crystal, system, functional, remark, binding energy of the reactant on the surface before reaction (negative if bound) [eV]
5-coordinated surface site of GaF₃ (01-12), "ligand transfer F* + BCl3 → Cl* + BFCl2, which hands Cl to a top Ga atom (originally bonded to 5 F; already with 1 Cl in place of as many F), 2.01 nm² slab cell", rev-vdW-DF2//r2SCAN+rVV10, not checked against measurements, -0.90